{"formula": "NH₂/NH-terminated β-Si₃N₄(0001) (6.0 NH₂/nm², 6.0 NH/nm²)", "case": "etch step (*N)2(*NH)SiH + HCl(g) → (*N)2(*NH)SiCl + H2(g) (HCl replacing H), simulation cell of 1.50 nm²", "xc": "r²SCAN+rVV10", "highest occupied energy level of the slab relative to vacuum after the reaction step and removal of any gaseous product [eV]": -4.51, "E_LUMO of the reacted slab (E_vac = 0, any gas product removed) [eV]": -0.60, "Δμ⊥ per cell (outward positive, post-step minus pre-step surface, any gas product gone) [e Å]": -0.15}
{"formula": "OH-terminated wurtzite ZnO(0001) with a bridging hydroxyl density of 5.6 nm⁻²", "case": "inhibitor layer of butanethiol (bound by BuSH + OH* → C4H9S* + H2O), 1.44 nm² surface unit cell, packing density 0.7 molecules/nm²", "xc": "r²SCAN+rVV10", "energy of the highest occupied electronic state of the slab with respect to the vacuum level [eV]": -4.59, "conduction band minimum of the slab relative to vacuum [eV]": -2.99}
{"formula": "Si(100)-(2×1), with one H on each dimer atom", "case": "etch step F2(g) → F (on a further Si) + F (on the site's own Si), with the surface's Si-Si (the named bond) parted (the first reaction of F2 near the Si-Si back bond of (*O)(*Si)(*SiH)SiH; O inserted in one of its back bonds), 1.18 nm² cell", "xc": "r²SCAN+rVV10", "remark": "its k-points omit Γ, so the gap may be too wide", "pre-reaction highest occupied energy level of the slab with respect to vacuum [eV]": -5.34, "E_LUMO (slab, before reaction, vs. vacuum) [eV]": -3.49}
{"formula": "H-adsorbed Ge(100) (θ = 3.1 H/nm², clean starting surface: p(2×2), buckled dimers)", "case": "surface area of 1.28 nm² per cell", "xc": "HSE06//r²SCAN+rVV10", "remark": "r2SCAN+rVV10 missed its lab check on level shifts", "valence band edge of the slab, referenced to the vacuum level [eV]": -5.10, "conduction band minimum of the slab relative to vacuum [eV]": -4.18}
{"formula": "clean bixbyite In₂O₃(111) surface", "case": "etch step CF4(g) → CF3 (on 1 O) + F (on 2 In) (CF4 breaking its C-F bond), simulation cell of 1.78 nm²", "xc": "r²SCAN+rVV10", "pre-reaction highest occupied energy level of the slab with respect to vacuum [eV]": -6.52, "E_LUMO (slab, before reaction, vs. vacuum) [eV]": -5.13, "change in the slab's outward dipole per simulation cell on going from the unreacted surface to the saddle point [e Å]": 0.04}
{"formula": "dimer-reconstructed (100) face of Si₀.₅Ge₀.₅ with OH bound to each dimer's silicon atom and H to its germanium partner, alternating sides along the row", "case": "etch step (*Ge)(*GeH)(*Si)Si(OH) + HF(g) + H2O(g) → (*Ge)(*GeH)SiF(OH) + *SiH + H2O(g) (HF breaking the Si-Si back bond, with H2O as the proton's relay), target Si bound before the step to O at 1.66 Å, another Si at 2.36 Å and two Ge neighbours at 2.40 and 2.47 Å, 2.36 Å bond severed, in-plane cell area 1.22 nm²", "xc": "r²SCAN+rVV10", "remark": "its k-points omit Γ, so the gap may be too wide; one random arrangement of the alloy; other bonds change too", "highest occupied energy level of the slab relative to vacuum after the reaction step and removal of any gaseous product [eV]": -4.84, "E_LUMO of the reacted slab (E_vac = 0, any gas product removed) [eV]": -3.17}
{"formula": "α-quartz SiO2(0001) with 9.7 geminal silanols per nm²", "case": "etch step (*O)Si(OH)3 + H2O(g) → *OH + Si(OH)4(g) (H2O breaking the last Si-O back bond; once the site has reacted with 1 H2O), 1.44 nm² cell", "xc": "r²SCAN+rVV10", "pre-reaction highest occupied energy level of the slab with respect to vacuum [eV]": -7.95, "E_LUMO (slab, before reaction, vs. vacuum) [eV]": -1.64, "highest occupied energy level of the slab relative to vacuum after the reaction step and removal of any gaseous product [eV]": -7.82, "E_LUMO of the reacted slab (E_vac = 0, any gas product removed) [eV]": -1.67}
{"formula": "amorphous HfO₂ surface bearing 6.7 OH groups per nm²", "case": "full inhibitor layer of butyl(dimethylamino)dimethylsilane (bound by SiMe2(nBu)(NMe2) + H* → SiC6H15* + C2H7N), 1.19 nm² surface unit cell, packing density 2.5 molecules/nm²", "xc": "r²SCAN+rVV10", "remark": "one patch of a glass that a learned potential made", "energy of the highest occupied electronic state of the slab with respect to the vacuum level [eV]": -5.78, "conduction band minimum of the slab relative to vacuum [eV]": -1.39}
{"formula": "hydroxylated monoclinic ZrO₂ (1̄11) surface with a bridging OH density of 4.5 nm⁻²", "case": "full inhibitor layer of acetic acid (bound by AcOH + OH* → C2H3O2* + H2O), 1.33 nm² surface unit cell, packing density 4.5 molecules/nm²", "xc": "r²SCAN+rVV10", "energy of the highest occupied electronic state of the slab with respect to the vacuum level [eV]": -5.70, "conduction band minimum of the slab relative to vacuum [eV]": -1.26}
{"formula": "MoS₂ (monolayer) after 1:2 replacement of sulfur by oxygen (2.9 S nm⁻² replaced)", "case": "surface area of 1.40 nm² per cell", "xc": "HSE06//r²SCAN+rVV10", "remark": "a rebuilt layer, which a real surface needn't reach; this coverage is unstable against its neighbours, or a lower structure was missed", "valence band edge of the slab, referenced to the vacuum level [eV]": -6.23, "conduction band minimum of the slab relative to vacuum [eV]": -5.46}
{"formula": "amorphous Al₂O₃ surface bearing 7.2 OH groups per nm²", "case": "full inhibitor layer of acetylacetone (enol) (bound by Hacac + OH* → C5H7O2* + H2O), 1.11 nm² surface unit cell, packing density 3.6 molecules/nm²", "xc": "r²SCAN+rVV10", "remark": "one patch of a glass that a learned potential made; the slab has a lower form", "energy of the highest occupied electronic state of the slab with respect to the vacuum level [eV]": -4.69, "conduction band minimum of the slab relative to vacuum [eV]": -1.85}
{"formula": "initially bare anatase TiO2(101), after replacing 0.9 O per nm² by 2 Cl each", "case": "1.16 nm² cell", "xc": "r²SCAN+rVV10", "valence band edge of the slab, referenced to the vacuum level [eV]": -7.95, "conduction band minimum of the slab relative to vacuum [eV]": -5.45}
{"formula": "LaF3(0001)", "case": "1.33 nm² cell", "xc": "HSE06-D3(BJ)//r²SCAN+rVV10", "valence band edge of the slab, referenced to the vacuum level [eV]": -10.04, "conduction band minimum of the slab relative to vacuum [eV]": -1.01}
{"formula": "(OH + H)/GaN(101̄0) (1 OH per top Ga site, 1 H per top N site)", "case": "etch step *Ga + *OH + HCl(g) + H2O(g) → *Ga-Cl + H2O(g) + H2O(g) (HCl turning OH into H2O, with H2O as the proton's relay), simulation cell of 0.99 nm²", "xc": "r²SCAN+rVV10", "pre-reaction highest occupied energy level of the slab with respect to vacuum [eV]": -6.52, "E_LUMO (slab, before reaction, vs. vacuum) [eV]": -3.64, "change in the slab's outward dipole per simulation cell on going from the unreacted surface to the saddle point [e Å]": 0.28}
{"formula": "F/4H-SiC(0001) at a coverage of one F on every surface Si site", "case": "etch step (*C)3SiF + HF(g) → (*C)2SiF2 + *CH (HF breaking the Si-C back bond), simulation cell of 0.98 nm²", "xc": "r²SCAN+rVV10", "remark": "on the hexagonally stacked one of this polytype's two terraces", "pre-reaction highest occupied energy level of the slab with respect to vacuum [eV]": -8.52, "E_LUMO (slab, before reaction, vs. vacuum) [eV]": -5.74, "change in the slab's outward dipole per simulation cell on going from the unreacted surface to the saddle point [e Å]": 0.06}